Within MACE-MPA-0 (machine-learned potential), HfNb3O8 (Immm) (+2.4% biaxial strain in the (010) plane) is found to have a strain energy of 18.52 meV atom⁻¹ and a mean in-plane stress σ$_∥$ (positive = tensile) of 9.665 GPa. Within Vashishta (force field), alpha-cristobalite SiO$_2$ (P4$_1$2$_1$2, #92) ((001) plane strained biaxially by +2.4%, remaining dimensions unchanged) is found to have a strain energy of 3.478 meV atom⁻¹ and a mean in-plane stress σ$_∥$ (positive = tensile) of 1.643 GPa. Within MACE-MPA-0 (machine-learned potential), Cs$_2$SnGeBr$_6$ (P4/mmm, #123) (sheared by +2.25% between the [100] and [001] axes) is found to have a strain energy of -3.297 meV atom⁻¹ and a tangential stress of 0.151 GPa. Within rev-vdW-DF2, Ge$_2$SbGaTe$_5$ (P3m1, #156) (biaxial ε$_∥$ = +1.5%, (0001) plane) is found to have a strain energy of 2.416 meV atom⁻¹ and a mean in-plane stress σ$_∥$ (positive = tensile) of 0.933 GPa. pyrochlore Cd$_2$Sb$_2$O$_7$ (uniaxial strain ∥ [001]: +3%) was studied in PET-OMAD-S (machine-learned potential), where its strain energy equals 6.671 meV atom⁻¹ and its uniaxial tensile stress (negative in compression) equals 5.784 GPa. Tl2Te5 (I4/m) (+1.6% biaxial strain in the (110) plane) was studied in PET-OMat-S+D3(BJ) (machine-learned potential), where its strain energy equals 2.442 meV atom⁻¹ and its mean in-plane stress σ$_∥$ (positive = tensile) equals 0.708 GPa. PtPdSnSi (Pmc21) (-1% biaxial strain in the (010) plane) was studied in PET-OMat-S (machine-learned potential), where its strain energy equals 1.788 meV atom⁻¹ and its mean in-plane stress σ$_∥$ (positive = tensile) equals -1.569 GPa. FeNiB$_2$ (Pmn2$_1$, #31) (biaxial ε$_∥$ = +2.4%, (001) plane) was studied in PBE, where its strain energy equals 12.70 meV atom⁻¹ and its mean in-plane stress σ$_∥$ (positive = tensile) equals 10.44 GPa. KHg (P-1) (-1.5% biaxial strain in the (001) plane) was studied in MACE-MPA-0 (machine-learned potential), where its strain energy equals 0.887 meV atom⁻¹ and its mean in-plane stress σ$_∥$ (positive = tensile) equals -0.242 GPa. Within PBEsol, wurtzite GaAs (+3.6% [0001] uniaxial strain, lateral dimensions fixed) is found to have a strain energy of 12.77 meV atom⁻¹ and a uniaxial tensile stress (negative in compression) of 4.986 GPa. MgZnO2 (P3m1) (+2% biaxial strain in the (0001) plane) was studied in PET-MAD-S 1.6 (machine-learned potential), where its strain energy equals 5.308 meV atom⁻¹ and its mean in-plane stress σ$_∥$ (positive = tensile) equals 3.366 GPa. VCrSe$_2$ (C2/m, #12) (biaxial ε$_∥$ = +2%, (001) plane) was studied in SevenNet-l3i5 (machine-learned potential) (remark: doubtful), where its strain energy equals 6.855 meV atom⁻¹ and its mean in-plane stress σ$_∥$ (positive = tensile) equals 3.030 GPa. Within PET-OMat-S (machine-learned potential), a 2D sheet of HfSnSe$_2$Te$_2$ (in-plane uniaxial ε = +4%, ⊥ shortest lattice translation) is found to have a strain energy of 3.030 meV atom⁻¹ and a uniaxial stress as force per unit width (positive for tension) of 0.451 N/m. MnFeNi$_2$ (I-4m2, #119) (+1.5% [100] uniaxial strain, lateral dimensions fixed) was studied in PET-OMat-S (machine-learned potential) (remark: not the ground state), where its strain energy equals 1.214 meV atom⁻¹ and its uniaxial tensile stress (negative in compression) equals 2.079 GPa. Within PET-MAD-S 1.6 (machine-learned potential), BaSrF$_2$Cl$_2$ (Imma, #74) (+1.5% [001] uniaxial strain, lateral dimensions fixed) is found to have a strain energy of 0.924 meV atom⁻¹ and a uniaxial tensile stress (negative in compression) of 0.859 GPa. Within PET-OMAD-S (machine-learned potential), KMgBi (P4/nmm, #129) (sheared by +2.25% between the [100] and [001] axes) is found to have a strain energy of 0.500 meV atom⁻¹ and a tangential stress of 0.224 GPa. Within PBE, ZrPtSi (Pnma) (+1.8% shear strain between [001] and [010]) is found to have a strain energy of 1.851 meV atom⁻¹ and a tangential stress of 1.989 GPa. willemite-II Si$_3$N$_4$ (I-43d, #220) ((001) plane strained biaxially by +2%, remaining dimensions unchanged) was studied in PET-OMAD-S (machine-learned potential), where its strain energy equals 13.10 meV atom⁻¹ and its mean in-plane stress σ$_∥$ (positive = tensile) equals 10.54 GPa. TaNbRu$_2$ (P4/mmm, #123) (biaxial ε$_∥$ = +2.25%, (001) plane) was studied in PET-OMAD-S (machine-learned potential), where its strain energy equals 12.23 meV atom⁻¹ and its mean in-plane stress σ$_∥$ (positive = tensile) equals 4.666 GPa. Within PBE, InGaPAs (Cm, #8) ((001) plane strained biaxially by +3%, remaining dimensions unchanged) is found to have a strain energy of 17.84 meV atom⁻¹ and a mean in-plane stress σ$_∥$ (positive = tensile) of 3.619 GPa. Cr$_2$VWMn$_4$ (R-3m, #166) (biaxial ε$_∥$ = +1.5%, (0001) plane) was studied in PET-OMAD-S (machine-learned potential), where its strain energy equals 4.619 meV atom⁻¹ and its mean in-plane stress σ$_∥$ (positive = tensile) equals 4.307 GPa. Ge$_2$Si (P3m1, #156) (uniaxial strain ∥ [11-20]: +1%) was studied in PET-OMAD-S (machine-learned potential), where its strain energy equals 0.712 meV atom⁻¹ and its uniaxial tensile stress (negative in compression) equals 1.082 GPa. tetragonal K$_2$SnBr$_6$ ((001) plane strained biaxially by +2.4%, remaining dimensions unchanged) was studied in MACE-MPA-0 (machine-learned potential), where its strain energy equals 2.111 meV atom⁻¹ and its mean in-plane stress σ$_∥$ (positive = tensile) equals 0.327 GPa. Within rev-vdW-DF2, cubic WO$_3$ (uniaxial strain ∥ [001]: -2%) is found to have a strain energy of 11.50 meV atom⁻¹ and a uniaxial tensile stress (negative in compression) of -13.86 GPa.